{"compound": "SiO2 on Si0.75Ge0.25(110) pseudomorphic to Si", "system": "Si dangling bond (backed by three Si, a centre of the Pb family) near the interface, 0.8 Å into the Si0.75Ge0.25 from interface 2", "method": "TASK", "remark": "one site in one model; the same calculation in HSE06 failed its lab check on Si and SiC", "U_eff (q = 0) [eV]": 1.02}